First-principles data

Fm-3m PbSe(100) on Fm-3m NaH(100) by r²SCAN+rVV10 with HSE06 band edges (remark: this method missed its lab check) => conduction offset (film less substrate) -3.58 eV
P-4m2 Ga2AsP(001) [zincblende (100)]/P4/nmm BiOCl(001) interface by r²SCAN+rVV10 with HSE06 band edges (remark: this method missed its lab check) => conduction offset (film less substrate) 1.82 eV
P-4m2 AlInP2(001) [zincblende (100)]/F-43m AlAs(100) interface, coincidence cell 2 by r²SCAN+rVV10 with dielectric-dependent hybrid r²SCAN band edges (remark: not checked against measurements) => conduction offset (film less substrate) 0.07 eV
R-3m NaInS2(10-14)/R-3m Bi2GeTe4(0001) interface by r²SCAN+rVV10 with HSE06 band edges (remark: this method missed its lab check) => conduction offset (film less substrate) 1.85 eV
Fm-3m PbSe(100) on Pnnm CaCl2(010) by r²SCAN+rVV10 with HSE06 band edges (remark: this method missed its lab check) => conduction offset (film less substrate) -3.10 eV
Pnma PbBr2(100)/Fm-3m Rb2PtCl6(110) interface by r²SCAN+rVV10 with HSE06 band edges (remark: this method missed its lab check) => conduction offset (film less substrate) 1.22 eV
Cmc21 K2S3(010)/I4/mmm CaO2(001) interface by r²SCAN+rVV10 with HSE06 band edges (remark: this method missed its lab check) => conduction offset (film less substrate) -0.82 eV
Pnma Bi2S3(100)/P63cm YInO3(11-20) interface by r²SCAN+rVV10 with HSE06 band edges => conduction offset (film less substrate) -1.24 eV
I4/mmm Bi2O2Te(101)/P2/c LuTaO4(010) interface by r²SCAN+rVV10 with HSE06 band edges => conduction offset (film less substrate) -1.15 eV
Pnnm Bi2O2S(110)/R-3m GeSb2Te4(0001) interface by r²SCAN+rVV10 with HSE06 band edges (remark: this method missed its lab check) => conduction offset (film less substrate) 0.53 eV
Cmc21 Bi2SiO5(110) on Pnma La2TiO5(001) by r²SCAN+rVV10 with HSE06 band edges (remark: this method missed its lab check) => conduction offset (film less substrate) -0.72 eV
I-42d CdSiAs2(101)/Fm-3m PbSe(100) interface by r²SCAN+rVV10 with HSE06 band edges (remark: this method missed its lab check) => conduction offset (film less substrate) 0.84 eV
Ia-3 Gd2O3(110) on Fm-3m PbS(100) by r²SCAN+rVV10 with HSE06 band edges (remark: 4f levels left out; this method missed its lab check) => conduction offset (film less substrate) 2.46 eV
Fd-3m Ge(110)/F-43m AlP(110) interface by r²SCAN+rVV10 with HSE06 band edges (remark: this method missed its lab check) => conduction offset (film less substrate) 0.30 eV
Fm-3m PbS(111) on Pmn21 Cu2MgSiS4(010) by r²SCAN+rVV10 with HSE06 band edges (remark: this method missed its lab check) => conduction offset (film less substrate) -1.04 eV
Pnma SrSnO3(010) on Pm-3m CsPbCl3(100) by r²SCAN+rVV10 with HSE06 band edges (remark: this method missed its lab check) => conduction offset (film less substrate) -0.26 eV
Fm-3m Rb2Se(110)/Pna21 BiInO3(100) interface by r²SCAN+rVV10 with HSE06 band edges => conduction offset (film less substrate) -0.48 eV
Pna21 BiInO3(110)/I41/amd Mg2NF(001) interface by r²SCAN+rVV10 with HSE06 band edges => conduction offset (film less substrate) -1.26 eV
I4/mmm Bi2O2Se(103)/P-4m2 InGaP2(100) [zincblende (110)] interface by r²SCAN+rVV10 with HSE06 band edges => conduction offset (film less substrate) -1.58 eV
F-43m InSb(110) on Pnma YScO3(001) by r²SCAN+rVV10 with HSE06 band edges (remark: this method missed its lab check) => conduction offset (film less substrate) -3.33 eV
Ibam SiS2(010)/Fm-3m PbSe(100) interface by r²SCAN+rVV10 with HSE06 band edges (remark: this method missed its lab check) => conduction offset (film less substrate) 1.25 eV
F-43m SiGe(110)/I4mm Pb2ZrTiO6(110) [perovskite (100)] interface by r²SCAN+rVV10 with HSE06 band edges (remark: this method missed its lab check) => conduction offset (film less substrate) 0.54 eV
P4/nmm PbClF(001) on P4/nmm PrOI(001) by r²SCAN+rVV10 with HSE06 band edges (remark: 4f levels left out; this method missed its lab check) => conduction offset (film less substrate) -1.01 eV
P212121 BaGeO3(001) on Fm-3m PbS(100) by r²SCAN+rVV10 with HSE06 band edges (remark: this method missed its lab check) => conduction offset (film less substrate) 1.80 eV